Simulation summary

BEEF-vdW predicts that the (001) surface of TaNbGe in Pnma (12.7 Å film) (remark: doubtful: it includes the strain energy of another functional's geometry) has an E_surf of 2.26 J/m².
HSE06 predicts that a (112̄0)-oriented Cs₃K₂AuAs₂ surface in R3̄m (11.9 Å film) has an EA of 1.59 eV.
LDA predicts that a (001) slab of CaO₂ (about 14 Å thick, with Mg for the outermost Ca) has an EA of 3.89 eV.
HISS gives a (101̄0)-oriented Cs₃ClBr₂ surface in P3̄m1 (4.3 Å film) an EA of 1.34 eV.
r²SCAN gives a neutral Al antisite on the As site (next to 4 Al) in GaAl₅P₄As₂ in P3m1 (36-atom cell) a calculated largest spacing between adjacent energy levels near the Fermi level of 0.432 eV and a calculated E_LUMO − E_HOMO of 0.000 eV.
r²SCAN gives In substituting for Sc (site 1 of 3) in Sc₅Ti₃N₈ in R3̄m (20% In) an electronic density of states near the Fermi level (within about 0.4 eV) of 0.266 states/eV per atom.
r²SCAN predicts that AgBiF4 in I41md has a ΔE_f of -2.06 eV/atom.
BEEF-vdW predicts that the neutral Zr vacancy (next to 3 Pd, 12 Zn and 1 Zr) in Zr₃PdZn₈ in Cm (36-atom cell) has an electronic density of states near the Fermi level (within about 0.4 eV) of 0.620 states/eV per atom.
LDA gives Pd substituting for vanadium in spinel Mg₂VO₄ (1 in 4) (remark: doubtful: it includes the strain energy of another functional's geometry) a substitution energy of 6.46 eV.
r²SCAN predicts that Al substituting for In (site 3 of 3) in Sc₄In₃N₇ in Imm2 (1 in 6) has a substitution energy of -2.42 eV.
rev-vdW-DF2 predicts that a neutral Al antisite on the Ag site in NiAgCu₄Al₂ in R3m (32-atom cell) has an electronic density of states near the Fermi level (within about 0.4 eV) of 0.310 states/eV per atom.
BLYP gives Cr substituting for In in damiaoite (PtIn₂) (1 in 16) (remark: doubtful: it includes the strain energy of another functional's geometry) a substitution energy of 2.15 eV.